- TaVO3F4 [No. 6]: r2SCAN volumetric mass density 4.59 g/cm^3, energy above the convex hull of competing phases 25 meV/atom, cohesive energy E_c 5.79 eV/atom
- Nb3NiSi2 [Pmm2]: r2SCAN formation enthalpy -0.6 eV/atom